| compound | case | theory | remark | Si 2p3/2 XPS binding energy referred to the vacuum level of the surface before adsorption and calibrated to a single measured peak [eV] | ΔBE(Si 2p3/2) vs. the substrate peak [eV] |
|---|---|---|---|---|---|
| (101) face of alpha-cristobalite SiO2 carrying 4.9 hydroxyls per square nanometre as single silanols | surface Si atom (bonded to 3 O, and to N of the adsorbate; 1.4 Å below the adsorbate-free surface's top heavy atom) beside reacted HNCO (turned into CH2NO2 (with OH from the slab, on Si)), adsorption density 0.61 nm⁻² | PBEsol ΔSCF on r²SCAN+rVV10 geometries | its lab check passed, but had no case like this; other products may be lower | 108.42 | 0.02 |
| clean Si(100)-p(2×2) surface with asymmetric dimers | surface Si atom (bonded to H and 3 Si, and to B of the adsorbate; 0.5 Å below the adsorbate-free surface's top heavy atom) beside intact adsorbed BH3, adsorption density 0.85 nm⁻² | HSE06 ΔSCF on r²SCAN+rVV10 geometries | its lab check passed, but had no case like this; partly dissociated, with a bond stretched by over 18% | 104.69 | 0.40 |